(H3O)Cl (space group R3m) by r²SCAN+D4 -> volume per atom 11 Å3/atom